Simulation summary

Formula  Case  Theory  Remark  C_Q (e²qQ/h) of ¹⁷O [MHz]  Electric field gradient asymmetry parameter
a-InGaZnO4  O atom (bonded to 1 In, 1 Ga and 1 Zn; 3.02 Å from the defect) at an O vacancy (charge 0; the missing O was bonded to 1 In and 3 Zn; nearest metals Zn at 1.7 Å, Zn at 1.9 Å, In at 2.0 Å, Zn at 2.5 Å and Ga at 3.5 Å)  r2SCAN  such values missed their lab check; a learned potential made the glass; it may ionize in a larger cell; the sign means little, as η is near 1  5.30  0.97